Calculated properties

At the PBE0@PBE level, a slab model of the (110) surface of AsIn (~9 Å thick) shows a calculated lowest direct bandgap of 2.068 eV.